When BaCaGa [I4mm] is calculated with DFT (r2SCAN), the calculated energy band gap is 0.0 eV.

When monoclinic C12H8Br2O2S [C2/c, #15] is calculated with hybrid DFT (HSE06), the calculated energy band gap is 4.3 eV.